Calculated properties

At the HSE06 on r2SCAN geometries level, a Ga atom (bonded to 4 O; 3.67 Å from the defect) at an O vacancy holding two H (charge 0; as two H on metals; the missing O was bonded to 2 Ga and 1 Zn; nearest metals Ga at 1.7 Å, Ga at 2.9 Å, Ga at 3.1 Å, Zn at 3.6 Å and Ga at 3.7 Å) in amorphous GaZnO_x (Ga/Zn = 1/1) (remark: such values missed their lab check; a learned potential made the glass; includes a lasting rearrangement of the glass) shows a quadrupole coupling C_Q of ⁷¹Ga of -9.3 MHz.
According to BEEF-vdW on rev-vdW-DF2 geometries, an ordered monolayer of the alkene C20H40 (Si-H* + R-CH=CH2 → Si-CH2CH2R*, R = octadecyl) on H–Si(110) (one H on each surface Si) (4.79 molecules/nm², 2 per cell) (remark: not checked against measurements) has a reaction energy per molecule (from the uncoated surface and the gas, negative if favourable) of -2.20 eV.
According to PW6B95-D3(BJ)//ωB97X-D3(BJ), the gas-phase abstraction TaH3Cp2 + O → TaH2Cp2 + OH (remark: the same calculation in ωB97M-V missed its lab check on transition metals' reaction enthalpies; strong spin-orbit coupling is left out) has a reaction enthalpy at 298 K of -162.9 kJ/mol.
At the HISS level, the As–N complex (As_{N}–N_{i}) in wurtzite gallium nitride in P63mc, No. 186 (net spin moment: 1 μB for charge +2, 0 μB for charge +1) (remark: it has rearranged away from the named sites; one charge is never the lowest (negative U); the pair isn't bound at some charges; such barriers missed their lab check, and real ones can be far lower) shows a classical capture barrier from the configuration-coordinate curves (electron capture at charge +2) of 1.33 eV, a Marcus capture barrier (electron capture at charge +2) of 1.42 eV and a Marcus capture barrier (hole capture at charge +1) of 0.22 eV.
At the optB88-vdW//rev-vdW-DF2 level, the reaction Al(CH3)3* → Al(CH3)2* + CH3* on Al-terminated γ-TiAl(110) precovered with 17.5 Al per nm² (lateral cell area: 1.37 nm²) (remark: the same calculation in rev-vdW-DF2 missed its lab check on clean surfaces' barriers) shows an energy of the transition state relative to the gas-phase reactant of -0.86 eV and an energy of the transition state less that on the clean surface, both relative to the gas of 0.06 eV.
According to r2SCAN molecular dynamics, the recoil ejection of Al(OH) from the surface of OH,H-passivated AlN(10-10) (1 OH per outermost Al, 1 H per outermost N) (0.93 nm² cell, 0 K, one simulation of a 15.55 eV kick along the outward normal to the whole Al(OH) unit, which is anchored by 3 Al-N bonds and whose Al sits 2.16 Å below the top atom) has a largest displacement in the slab (as the Al(OH) comes clear) of 1.03 Å.
At the r2SCAN+rVV10 level, a free-standing (101) film of 8 cation layers cut from polar orthorhombic (Pca21) ZrO2 (polar axis c, with 1 × (O added as a peroxide) on each face per 37 Å² cell) (remark: not checked against measurements; it may have no barrier to the lower form; only metastable) shows a mean cation Bader charge in cation layer 7 (counted from the polarization's positive face) of 2.66 e and a mean cation Bader charge in cation layer 8 (counted from the polarization's positive face) of 2.61 e.
At the DD-r2SCAN level, the C–H complex (C_{N}–H_{i}) in beta-silicon nitride (N site with Si coordination number 3 and average bond distance 1.73 Å, supercell moment 0 μB for charge +2, 1 μB for charge +1, metastable atomic arrangement for charge +1) (remark: one charge is never the lowest (negative U); the pair isn't bound at some charges) shows a mass-weighted displacement ΔQ between the charge states (+2/+1) of 3.32 amu^½ Å and a largest displacement of an atom between the charge states (+2/+1) of 0.60 Å.
At the r2SCAN + transition-state theory with r2SCAN vibrations level, the Si self-interstitial in tetragonal tungsten disilicide in I4/mmm, No. 139 (remark: this method missed its lab check on diffusion in compounds) shows a log10 of the defect's own diffusion coefficient in cm²/s at 300 °C (in the basal plane) of -6.0.
At the HSE06 on r2SCAN geometries level, 1.3×10²¹ cm⁻³ V-doped SiC (polytype 4H, P63mc, C-site dopant fraction 2.78%) (supercell with periodic neutral dopants, hexagonal site, 4 nearest-neighbour Si, lattice vectors of the undoped host (r2SCAN), site symmetry m, scalar-relativistic (no SOC)) (remark: not checked against measurements; another form is close in energy, and other methods may prefer it) shows a mean energy of the second-lowest majority-spin V d level in the conduction band (above the valence band edge) of 4.91 eV, a bottom of the second-lowest majority-spin V d level in the conduction band (above the valence band edge) of 4.76 eV, a top of the second-lowest majority-spin V d level in the conduction band (above the valence band edge) of 5.13 eV, a filling of the second-lowest majority-spin V d level in the conduction band of 0.0 % and a share on V of the second-lowest majority-spin V d level in the conduction band of 37 %.
At the optB88-vdW//rev-vdW-DF2 level, SiI3N(C(CH3)(NCH3))(CH3) adsorbed on a cobalt/silicon-terminated CoSi2(110) slab (remark: the same calculation in rev-vdW-DF2 missed its lab check; a lower, chelated state may have been missed; some starts fell apart, so it may be short-lived) shows an adsorption energy (negative if bound) of -1.11 eV and a formation energy (against CH4(g), NH3(g), SiH4(g), HI(g) and H2(g)) of 0.59 eV.
At the PBEsol at r2SCAN's lattice level, the W–H complex (W_{Hf}–H_{i}) in baddeleyite-type hafnium oxide (C1 geometry, q = 0) shows a bond length H-W (at the defect) of 1.672 Å.
At the optB88-vdW//rev-vdW-DF2 level, the formation of CHC* and H* from C2H2* on the Al/Rh-terminated RhAl(110) slab with Al preadsorbed at an areal density of 15.8 nm⁻² (lateral cell area: 1.01 nm²) (remark: the same calculation in rev-vdW-DF2 missed its lab check on clean surfaces' barriers; the surface itself rearranges; an adsorbed state may be short-lived) shows a reverse activation barrier from the separately adsorbed products of 1.11 eV.
According to DFT (PBEsol), Co in an interstitial position in hafnon (hafnium silicate) (most stable configuration on the diffusion path) (remark: a rival form or path lies close; the supercell may bias an open shell's anisotropy; not checked against measurements) has a lowest principal value of the elastic dipole (positive if it expands the crystal) (charge 0) of 4.8 eV, a middle principal value of the elastic dipole (positive if it expands the crystal) (charge 0) of 7.8 eV and a highest principal value of the elastic dipole (positive if it expands the crystal) (charge 0) of 14.6 eV.
According to optB88-vdW//rev-vdW-DF2, the reaction H2* + Cl* → HCl* + H* on Si-terminated IrSi(011) (axes b < a < c) precovered with 8.9 Cl per nm² (1.57 nm² cell) (remark: the same calculation in rev-vdW-DF2 missed its lab check on clean surfaces' barriers) has an activation barrier from the separately adsorbed reactants of 0.83 eV and a reverse activation barrier from the separately adsorbed products of 1.07 eV.
At the RPBE level, Si substituting for Ni at the coincidence interface of Si-terminated NiSi2(111) with O-terminated α-quartz SiO2(0001) (one antisite atom per 0.88 nm², matched at 7:4 surface cells, rotated by 19.1°, SiO2 strained by 2.4% and 2.4%) (remark: the same calculation in r2SCAN missed its lab check; an idealized interface, with no sites tried inside the SiO2; the partner has distorted; the conductor would break within itself first; the bare oxygen-rich face may have a lower form) shows a Rice-Wang change in the work of separation per antisite atom (negative if embrittling) (antisite atom on the NiSi2 fracture surface) of -1.30 eV.
According to optB86b-vdW on r2SCAN geometries, V on Al's site in ScAl in Pm-3m (rich limits set by the pure elements or spontaneous vacancies, ignoring other compounds) (remark: not checked against measurements) has a solution energy (Sc-rich, V from bulk V) of -0.12 eV and a solution energy (Al-rich, V from bulk V) of 0.83 eV.
According to G0W0@ωB97X-D3(BJ)//ωB97X-D3(BJ), gaseous BMe(NMe2)2 (name: bis(dimethylamino)(methyl)borane) has a binding energy of occupied level 7 (counted from the highest, with levels of like energy grouped) of 13.7 eV, a binding energy of occupied level 8 (counted from the highest, with levels of like energy grouped) of 13.9 eV, a binding energy of occupied level 9 (counted from the highest, with levels of like energy grouped) of 13.9 eV, a binding energy of occupied level 10 (counted from the highest, with levels of like energy grouped) of 14.7 eV, a binding energy of occupied level 11 (counted from the highest, with levels of like energy grouped) of 15.4 eV and a binding energy of occupied level 12 (counted from the highest, with levels of like energy grouped) of 15.6 eV.
According to rev-vdW-DF2, MoO2Br2* → MoOBr2* + O* on Mo(321) precovered with 5.4 Si/nm² (lateral cell area: 1.11 nm²) (remark: this method missed its lab check on clean surfaces' barriers) has an energy of the transition state relative to the gas-phase reactant of -3.71 eV and an energy of the transition state less that on the clean surface, both relative to the gas of 2.55 eV.
At the HSE06 hybrid DFT level, Sc on the Si site in sinoite (disilicon dinitride oxide) (charge +1, spin 1, about C1 symmetry, nucleus: Si with 1 O at 1.61 Å and 3 N at 1.70 to 1.73 Å, 3.36 Å from the atom with the most spin) (remark: the isotropic part lacks core polarization) shows a principal ²⁹Si hyperfine value (smallest in size) of 13.3 MHz, a principal ²⁹Si hyperfine value (middle in size) of 13.6 MHz and a principal ²⁹Si hyperfine value (largest in size) of 14.2 MHz.
At the ωB97M-V//ωB97X-D3(BJ) level, gaseous Cu(nacnac)(NCMe) (name: (acetonitrile)(N,N'-dimethyl-2,4-pentanediiminato)copper) shows a change in the cation's energy on relaxing from the neutral's geometry (the cation is rearranged) of -0.54 eV.
According to r2SCAN+rVV10//rev-vdW-DF2, the reaction AlH3(N(CH3)3)* → AlH3* + N(CH3)3* on Al/Sc-terminated Al3Sc(111) precovered with 3.4 N(CH3)2 per nm² (1.16 nm² cell) (remark: the same calculation in rev-vdW-DF2 missed its lab check on clean surfaces' barriers; the layer rearranges into a higher form than its reference, and a lower one may exist; an adsorbed state may be short-lived; only an estimate, as no saddle converged) has an activation barrier from the adsorbed reactant of 0.57 eV.
According to DD-RSH-CAM, Li on the Al site in luzonite Ga0.75Al0.25As in P-43m, No. 215 (alloy with an ordered atomic arrangement) (remark: not converged with the cell's size) has a transition level above valence band (-1/-2) of 0.31 eV and a transition level below conduction band (-1/-2) of 1.58 eV.
According to HSE06 + transition-state theory with r2SCAN prefactors, oxygen vacancy in amorphous In–W–O (In:W = 14:1) (averaged over sites) (remark: a learned potential made the glass; not checked against measurements; leaves out hops that are too fast for the theory, which lowers the mean) has a log10 of the lowest-barrier hop's rate per second (charge +2, the vacancy moves, at 100 °C) of 4.5, a log10 of the lowest-barrier hop's rate per second (charge +2, the vacancy moves, at 250 °C) of 6.8 and a log10 of the lowest-barrier hop's rate per second (charge +2, the vacancy moves, at 400 °C) of 8.2.
At the harmonic transition-state theory on rev-vdW-DF2 level, the reaction H2* → 2 H* on Rh(111) precovered with 7.9 NH per nm² (1.01 nm² cell) (remark: this method missed its lab check on clean surfaces' barriers; the layer rearranges into a higher form than its reference, and a lower one may exist) shows a log10 of the forward rate constant in s⁻¹ (200 °C) of 8.1, a log10 of the forward rate constant in s⁻¹ (300 °C) of 8.6, a log10 of the forward rate constant in s⁻¹ (400 °C) of 9.0, a log10 of the backward rate constant in s⁻¹ (300 °C, per site at unit coverages) of 10.2 and a log10 of the reaction probability per collision from the gas (300 °C, if the layer doesn't block it) of -3.9.
According to LAK on r2SCAN geometries, an O atom (bonded to 3 In; 2.83 Å from the defect) at interstitial H (charge -1; as a hydroxyl; nearest metals Ga at 2.6 Å, In at 2.7 Å, In at 2.7 Å, Zn at 2.8 Å and Zn at 2.8 Å) in amorphous oxide with a metal composition of In:Ga:Zn = 3:1:2 (remark: such values missed their lab check; a learned potential made the glass; metals trap two of the electrons, and in HSE06 such forms are almost never as stable as charge +1; includes a lasting rearrangement of the glass) has a quadrupole coupling C_Q of ¹⁷O of 4.45 MHz.
According to PBEsol on HSE06 geometries, Au on the Ga site in monoclinic IGZO in P2/m, No. 10 (Ga and Zn ordered in rows, charge -1, spin 1/2, about Cs symmetry, nucleus: O with 1 Ga at 1.91 Å, 2 Zn at 2.03 Å and 1 Au at 2.14 Å, 2.14 Å from the atom with the most spin) has an isotropic ¹⁷O hyperfine coupling a of -37.8 MHz, an axial ¹⁷O hyperfine coupling b (A∥ = a + 2b) of -17.8 MHz, a quadrupole coupling eQVzz/h of ¹⁷O of -1.97 MHz and a net spin on the atom (in its Voronoi cell) of 0.111 electrons.
According to G0W0@ωB97X-D3(BJ)//ωB97X-D3(BJ), gaseous Ta(OEt)5 (name: pentaethoxotantalum) (remark: not checked against measurements) has a binding energy of occupied level 19 (counted from the highest, with levels of like energy grouped) of 19.8 eV, a binding energy of occupied level 20 (counted from the highest, with levels of like energy grouped) of 20.1 eV, a binding energy of occupied level 21 (counted from the highest, with levels of like energy grouped) of 23.7 eV, a binding energy of occupied level 22 (counted from the highest, with levels of like energy grouped) of 29.8 eV and a binding energy of occupied level 23 (counted from the highest, with levels of like energy grouped) of 30.3 eV.
At the r2SCAN+rVV10 level, the reaction O-VCl3* + H2O + H2O → O-VCl2(OH)* + HCl + H2O (co-reactant's ligand exchange; following O-H* + VCl4 → O-VCl3* + HCl; the grafted V is bonded to one O and one OH of the surface) on α-cristobalite SiO2(101) with 4.9 single Si-OH groups per nm² (lateral cell area of 1.63 nm²) shows a H-O distance at the transition state (a bond that the reaction forms) of 1.02 Å, a H-Cl distance at the transition state (a bond that the reaction forms) of 1.44 Å, a V-O distance at the transition state (a bond that the reaction forms) of 1.84 Å, a O-H distance at the transition state (a bond that the reaction breaks, shorter of two) of 1.38 Å, a O-H distance at the transition state (a bond that the reaction breaks, longer of two) of 1.52 Å and a V-Cl distance at the transition state (a bond that the reaction breaks) of 2.58 Å.
At the HSE06 on r2SCAN geometries level, an O atom (bonded to 1 Ga and 2 Zn; 3.19 Å from the defect) at an O vacancy with one H 2.6 Å away (charge -1; as H on metal; the missing O was bonded to 4 Zn; the metals nearest to the vacant site are Zn at 1.5 Å, Zn at 1.6 Å, Zn at 1.8 Å, Zn at 2.1 Å and Zn at 3.5 Å) in amorphous GaZnO_x (Ga/Zn = 1/2) (remark: such values missed their lab check; a learned potential made the glass; metals trap two of the electrons, and in HSE06 such forms are almost never as stable as charge +1) shows a quadrupole coupling C_Q of ¹⁷O of 5.23 MHz.
According to BEEF-vdW on rev-vdW-DF2 geometries, an ordered monolayer of the sulfonic acid C6H6O3S (R-SO3H → RSO3* + ½ H2, R = phenyl) on unmodified RuAl (110) surface (3.19 molecules/nm², 2 per cell) (remark: not checked against measurements; r2SCAN+rVV10's magnetism here may be an artefact) has a work function of the uncoated surface of 4.91 eV.
At the r2SCAN molecular dynamics level, one impact of a neutral 50 eV Ar atom on bare MgO(100) (incident along the normal, on a line that passes 1.09 Å from O at the top and 1.11 Å from Mg at the top, slab at 0 K) (remark: not checked against measurements; the total energy wasn't well conserved; one trajectory, not a mean) shows a kinetic energy of the reflected Ar of 7.72 eV and a share of its energy that the reflected Ar keeps of 15.4 %.